Computed values

MgHfPt2Sb2 (Pmn21) by r2SCAN+rVV10 -> ρ_calc 11.57 g/cm³, cohesive energy 5.02 eV atom⁻¹, total DOS at the Fermi energy 0.443 per eV per atom
CaSO4 (I-4) by r²SCAN -> ρ_calc 2.98 g/cm³, cohesive energy 4.99 eV atom⁻¹ [experimental value: CaSO4 (Cmcm): cohesive energy 2887.8 kJ/mol, or 4.9883 eV per atom (298 K, standard enthalpy of atomisation); CaSO4 (orthorhombic, Cmcm): density 2.96 g/cm³ (298 K)]
Cu2SiO4 (I-42m) by r²SCAN -> ρ_calc 4.56 g/cm³, decomposition energy ΔEd (compound minus competing phases) 118 meV per atom, cohesive energy 5.02 eV atom⁻¹
triclinic CrSc2ZnO6 (P-1) by r2SCAN+U -> ρ_calc 4.56 g/cm³, decomposition energy ΔEd (compound minus competing phases) 70 meV per atom
trigonal W2Te3 (P-31c) by r2SCAN+rVV10 -> ρ_calc 9.15 g/cm³, decomposition energy ΔEd (compound minus competing phases) 200 meV per atom, cohesive energy 4.76 eV atom⁻¹, total DOS at the Fermi energy 0.65 per eV per atom
orthorhombic Al10Ga3O17 (Cmcm) by r²SCAN -> ρ_calc 3.96 g/cm³, decomposition energy ΔEd (compound minus competing phases) 108 meV per atom, cohesive energy 5.97 eV atom⁻¹, total DOS at the Fermi energy 0.02 per eV per atom
orthorhombic TiAsO3 (Fmm2) by r2SCAN+U+rVV10 -> ρ_calc 4.55 g/cm³, decomposition energy ΔEd (compound minus competing phases) 149 meV per atom
orthorhombic Cu2NiZr (Pnma) by r²SCAN -> ρ_calc 8.17 g/cm³, decomposition energy ΔEd (compound minus competing phases) 141 meV per atom, cohesive energy 4.67 eV atom⁻¹, total DOS at the Fermi energy 0.61 per eV per atom
orthorhombic NbP2Se7 (Cccm), non-spin-polarized by r2SCAN+rVV10 -> ρ_calc 4.75 g/cm³, cohesive energy 3.61 eV atom⁻¹
monoclinic PtAgSe2 (P2/m) by r2SCAN+rVV10 -> ρ_calc 9.45 g/cm³, decomposition energy ΔEd (compound minus competing phases) 49 meV per atom, cohesive energy 3.96 eV atom⁻¹, total DOS at the Fermi energy 0.27 per eV per atom
monoclinic Tc2MoZn2N6 (Cm) by r²SCAN -> ρ_calc 7.04 g/cm³, cohesive energy 4.76 eV atom⁻¹
triclinic YbSiBr6 (P-1) by r2SCAN+rVV10 -> ρ_calc 3.99 g/cm³, decomposition energy ΔEd (compound minus competing phases) 9 meV per atom, cohesive energy 3.39 eV atom⁻¹, total DOS at the Fermi energy 0.62 per eV per atom
triclinic IrSbTe4 (P1) by r2SCAN+rVV10 -> ρ_calc 8.08 g/cm³, decomposition energy ΔEd (compound minus competing phases) 67 meV per atom, cohesive energy 3.58 eV atom⁻¹, total DOS at the Fermi energy 0.12 per eV per atom
orthorhombic Ni3VP3 (Pnma) by r2SCAN+rVV10 -> ρ_calc 6.26 g/cm³, cohesive energy 4.92 eV atom⁻¹, total DOS at the Fermi energy 0.344 per eV per atom
triclinic TaZr2Co2N5 (P1) by r²SCAN -> ρ_calc 7.85 g/cm³, decomposition energy ΔEd (compound minus competing phases) 142 meV per atom, cohesive energy 6.32 eV atom⁻¹, total DOS at the Fermi energy 0.15 per eV per atom
monoclinic Bi2Ag4Mg (C2/m), non-spin-polarized by r2SCAN+rVV10 -> ρ_calc 9.32 g/cm³, cohesive energy 2.83 eV atom⁻¹, total DOS at the Fermi energy 0.288 per eV per atom
monoclinic Pd4AgNa7Te8 (Cm) by r2SCAN+rVV10 -> ρ_calc 5.45 g/cm³, cohesive energy 3.14 eV atom⁻¹
trigonal Ta4IrHfBa3Tl3O18 (P-3m1) by r²SCAN -> ρ_calc 9.85 g/cm³, cohesive energy 6.34 eV atom⁻¹
hexagonal Bi3Mg5Ca (P63/mmc) by r²SCAN -> ρ_calc 5.49 g/cm³, decomposition energy ΔEd (compound minus competing phases) 279 meV per atom, cohesive energy 2.15 eV atom⁻¹, total DOS at the Fermi energy 0.43 per eV per atom
trigonal SnSbTe (P-3m1) by r2SCAN+rVV10 -> ρ_calc 6.66 g/cm³, decomposition energy ΔEd (compound minus competing phases) 90 meV per atom, cohesive energy 3.02 eV atom⁻¹, total DOS at the Fermi energy 0.07 per eV per atom
triclinic Au2Bi2YEuCeCaO12 (P1) by r²SCAN -> ρ_calc 8.20 g/cm³, decomposition energy ΔEd (compound minus competing phases) 66 meV per atom, cohesive energy 5.03 eV atom⁻¹
rhombohedral RuFe15Nb8 (R-3m) by r²SCAN -> ρ_calc 8.42 g/cm³, decomposition energy ΔEd (compound minus competing phases) 27 meV per atom, cohesive energy 5.36 eV atom⁻¹, total DOS at the Fermi energy 1.01 per eV per atom
HgZnO2 (R-3m) by r²SCAN -> ρ_calc 9.20 g/cm³, decomposition energy ΔEd (compound minus competing phases) 58 meV per atom, cohesive energy 2.87 eV atom⁻¹
hexagonal CaSrSi (P-62m) by LAK -> ρ_calc 2.84 g/cm³, decomposition energy ΔEd (compound minus competing phases) 44 meV per atom
orthorhombic ordered Zr0.25Ti0.75N (Cmmm) by r²SCAN -> ρ_calc 5.94 g/cm³, decomposition energy ΔEd (compound minus competing phases) 53 meV per atom, cohesive energy 6.75 eV atom⁻¹, total DOS at the Fermi energy 0.42 per eV per atom
orthorhombic Sc3TmO6 (I212121) by r²SCAN -> ρ_calc 5.35 g/cm³, decomposition energy ΔEd (compound minus competing phases) 14 meV per atom
triclinic HoCCl6 (P-1) by r2SCAN+rVV10 -> ρ_calc 3.32 g/cm³, decomposition energy ΔEd (compound minus competing phases) 12 meV per atom
tetragonal AlCdGeAs3 (I-4) by r2SCAN+rVV10 -> ρ_calc 5.01 g/cm³, decomposition energy ΔEd (compound minus competing phases) 9 meV per atom, cohesive energy 3.33 eV atom⁻¹
ZrTaB2 (P21/m), no spin by r²SCAN -> ρ_calc 9.93 g/cm³, cohesive energy 7.30 eV atom⁻¹, total DOS at the Fermi energy 0.33 per eV per atom
rhombohedral Mo2HfO6 (R32) by r²SCAN -> ρ_calc 6.64 g/cm³, decomposition energy ΔEd (compound minus competing phases) 318 meV per atom, cohesive energy 6.21 eV atom⁻¹, total DOS at the Fermi energy 0.21 per eV per atom
monoclinic WZrO4 (P21/c) by r²SCAN -> ρ_calc 8.14 g/cm³, decomposition energy ΔEd (compound minus competing phases) 43 meV per atom, cohesive energy 7.05 eV atom⁻¹, total DOS at the Fermi energy 0.09 per eV per atom
CuFeO(AsO4) (Pnma) by r²SCAN -> ρ_calc 4.82 g/cm³, decomposition energy ΔEd (compound minus competing phases) 7 meV per atom, cohesive energy 4.50 eV atom⁻¹